Computed values

When interstitial Fe in amorphous SiO2 (charge +3, mean over cells' lowest sites) is calculated with r2SCAN (remark: this method missed its lab check; a learned potential made the glass), the distance between Fe and the closest atom is 1.86 Å.